{"compound": "C18H14ClN3", "space_group": "#2", "method": "r²SCAN+rVV10", "electron band mass [m₀]": 26.00}